Calculated properties

According to HSE03, an atomically thin sheet of ordered In0.5Ga0.5Se [Cm, monoclinic] (layer count 2) has an E_vac − E_CBM of 4.12 eV.
At the DFT-r2SCAN level, the (101) facet of indium monotelluride [I4/mcm, tetragonal] (5.4 Å thick film) shows an E_vac − E_CBM of 4.02 eV.
At the DFT (LDA) level, the (11-20) surface of Y4CdAs4S [R3m] (9.0 Å film) shows an E_vac − E_CBM of 3.62 eV.
At the rVV10 level, a sheet of MoSTe [R3m] (1 layer) (remark: doubtful) shows an E_vac − E_CBM of 5.05 eV.